Calculated properties

[r2SCAN+rVV10 with HSE06 band edges] wurtzite-derived Mg2PN3(100)/chalcopyrite CuAlTe2(110) stack: valence band lineup (Mg2PN3 measured from CuAlTe2) = -0.762 eV, conduction band lineup (Mg2PN3 measured from CuAlTe2) = 2.28 eV
[r2SCAN+rVV10] α-CaF2(110)/hexagonal ZnO(11-20) stack, coincidence cell 3: interfacial work of separation = 0.748 J/m², closest atomic contact across the interface = 2.00 Å, interface dipole (ID) = -1.19 eV
[r2SCAN+rVV10] Fm-3m Pt(100) on I-42m Cu2WS4(001): closest atomic contact across the interface = 2.30 Å, interface dipole (ID) = 0.892 eV
[r2SCAN+rVV10] Pm-3n V3Sb(100) on Pm-3n V3Sn(100): closest atomic contact across the interface = 2.43 Å
[r2SCAN+rVV10 with HSE06 band edges] PtS2/W0.5Mo0.5S2 bilayer: conduction band lineup (PtS2 measured from W0.5Mo0.5S2) = -0.264 eV
[r2SCAN with HSE06 band edges] Be on BAs(001) (remark: this method failed a lab check: a barrier's change between two contacts on one III–V crystal; this method failed a lab check: a barrier's change between two nitrides or other such compounds on Si or Ge): Schottky barrier height for electrons = 1.09 eV, Schottky barrier height for holes = 0.672 eV
[r2SCAN+rVV10 with HSE06 band edges] hexagonal MoSe2(0001)/hexagonal BaAgP(0001) stack: valence band lineup (MoSe2 measured from BaAgP) = -1.23 eV, conduction band lineup (MoSe2 measured from BaAgP) = -0.562 eV
[r2SCANh] Ni1 O4 Te1 (P2_1/c, #14): maximum local magnetic moment = 1.70 μ_B, magnetisation μ0M = 0.00 T, energy by which FM order is favored over the best competing order = -17 meV per magnetic atom
[r2SCAN+rVV10] CsCl-type YAg(110)/cubic spinel ZnAl2S4(110) stack: closest atomic contact across the interface = 2.48 Å, interface dipole (ID) = -0.948 eV
[r2SCAN+rVV10] 1L Bi2Te3/TaS2: ideal work of separation (unrelaxed) = 0.277 J/m², interfacial spacing = 3.34 Å, work function Φ of the contact = 6.13 eV, vacuum level change (sheet-covered minus bare surface) = -0.636 eV
[r2SCAN+rVV10] zircon-type HfSiO4(100)/tetragonal Bi2O2Se(101) stack: interfacial work of separation = 0.337 J/m², closest atomic contact across the interface = 2.73 Å, interface dipole (ID) = 0.0363 eV
[r2SCAN+rVV10] body-centered cubic V(110)/cubic Ca(100) stack, coincidence cell 2: interfacial work of separation = 2.02 J/m², closest atomic contact across the interface = 2.91 Å, work function of V minus that of Ca = 2.02 eV